crystal & space group & case & functional & remark & proportion of the equilibrium crystal habit covered by {101} faces [%] \\
\hline
V$_2$O$_5$ (vanadium(V) oxide) & P4$_2$/mbc, tetragonal & face: (1 0 1) & r2SCAN meta-GGA & with most of the surface rearranged & 0.0 \\